Calculated properties

Within r2SCAN, BaSrIn (Pnma) is found to have a number of 5p electrons per barium atom in filled states of 6.0, an occupied Ba 5p band center relative to the Fermi level of -14.08 eV, a number of 5s electrons per indium atom in filled states of 1.7, an occupied In 5s band center relative to the Fermi level of -4.92 eV, a number of 5p electrons per indium atom in filled states of 3.4 and an occupied In 5p band center relative to the Fermi level of -0.77 eV. Within r2SCAN, Ca2GeS4 (Ama2) is found to have a linear pressure coefficient of E_g of -15.9 meV/GPa, a calculated derivative of the band gap with respect to ln V of 0.63 eV, a calculated volume deformation potential of the minimum direct band gap of 0.63 eV and a bulk modulus of 39.9 GPa. Within r2SCAN, Ti2Ta4Nb5 (P-1) is found to have an elastic constant C44 of 44.4 GPa, an elastic constant C55 of 43.4 GPa, an elastic constant C66 of 42.5 GPa, an elastic constant C14 of 8.7 GPa, an elastic constant C15 of 0.5 GPa and an elastic constant C16 of -1.4 GPa. Within r2SCAN+rVV10, PdPtTe3 (R-3) is found to have a bare Drude plasma energy of 3.59 eV, a lowest of the three principal unscreened plasma energies of 3.44 eV, an energy of the lowest-lying plasmon of 17.87 eV, a localised surface plasmon Q factor (−ε_1/ε_2) for 633 nm light of 0.09, a fraction of incident sunlight absorbed by an opaque specimen of 39 % and a luminous transmittance of a 10 nm thick film of 24 %.